Simulation summary

At the HSE level, V_O with added Cl near the a-HfO$_2$/a-InGaZnO$_4$ interface (depth in a-HfO$_2$ = 0.0 Å, relative to interface 1) (remark: one site in one model; includes a wider rearrangement of the stack; a lower structure may be missing; not checked against measurements) shows a defect passivation energy, Cl$_2$ molecule reference, mid-gap Fermi level of amorphous InGaZnO$_4$ (negative = energy released) of -0.92 eV and an E$_{reaction}$ (passivation by HCl, −1/2 H$_2$) at E$_F$ = E$_{midgap}$ of a-InGaZnO$_4$, negative for exothermic of 0.06 eV.